r2SCAN meta-GGA gives Pd2Ag3Au in P-3m1 a states at the Fermi level per eV per atom of its element (Pd 4d) of 0.63, a states at the Fermi level per eV per atom of its element (Ag 4d) of 0.042 and a states at the Fermi level per eV per atom of its element (Au 5d) of 0.073.